First-principles data

Q: What does DFT-HSE06 give for CuPt-ordered GaAlAs2?
A: The HSE06 lattice thermal conductivity in the a direction at 300 K from the phonon BTE is 46.08 W/(m·K), the b-axis lattice thermal conductivity at 300 K (HSE06, phonon BTE) is 46.08 W/(m·K), the κL along c at 300 K (HSE06, phonon BTE) is 39.23 W/(m·K), the Λ50 at 300 K (phonon BTE, HSE06) is 217.5 nm, the average isotopically pure lattice thermal conductivity at 300 K (BTE, HSE06) is 44.61 W/(m·K) and the relative weight of the four-phonon channel in the scattering of phonons that carry heat, from HSE06-based Boltzmann transport at 300 K is 9.9 %.
In experiments on Al0.5Ga0.5As (alloy, F-43m), the thermal conductivity is 11 W/(m K) (alloy).

Q: What does DFT-HSE06 give for Zr3Al2N (P4132) (remark: without scattering by electrons or spins, k-mesh untested; metallic, and in good metals electrons carry most of the heat; the lattice part leaves out scattering by electrons, so may be too high)?
A: The HSE06 lattice thermal conductivity in the a direction at 300 K from the phonon BTE is 8.31 W/(m·K), the b-axis lattice thermal conductivity at 300 K (HSE06, phonon BTE) is 8.31 W/(m·K), the κL along c at 300 K (HSE06, phonon BTE) is 8.31 W/(m·K), the average isotopically pure lattice thermal conductivity at 300 K (BTE, HSE06) is 8.54 W/(m·K) and the BTE-calculated κ_latt in the direction of easiest heat flow at 300 K (DFT-HSE06) is 8.31 W/(m·K).

Q: What does DFT-HSE06 give for BaNi2(AsO4)2 (R-3) (remark: without scattering by spins)?
A: The HSE06 lattice thermal conductivity in the a direction at 300 K from the phonon BTE is 2.77 W/(m·K), the b-axis lattice thermal conductivity at 300 K (HSE06, phonon BTE) is 2.77 W/(m·K), the κL along c at 300 K (HSE06, phonon BTE) is 1.21 W/(m·K), the average isotopically pure lattice thermal conductivity at 300 K (BTE, HSE06) is 2.26 W/(m·K) and the BTE-calculated κ_latt in the direction of easiest heat flow at 300 K (DFT-HSE06) is 2.77 W/(m·K).

Task: estimate the DFT-HSE06 result for chalcopyrite BeSiAs2.
Answer: HSE06 lattice thermal conductivity in the a direction at 300 K from the phonon BTE 137.01 W/(m·K), b-axis lattice thermal conductivity at 300 K (HSE06, phonon BTE) 137.01 W/(m·K), κL along c at 300 K (HSE06, phonon BTE) 139.94 W/(m·K), Λ50 at 300 K (phonon BTE, HSE06) 434.1 nm, average isotopically pure lattice thermal conductivity at 300 K (BTE, HSE06) 139.39 W/(m·K) and relative weight of the four-phonon channel in the scattering of phonons that carry heat, from HSE06-based Boltzmann transport at 300 K 14.6 %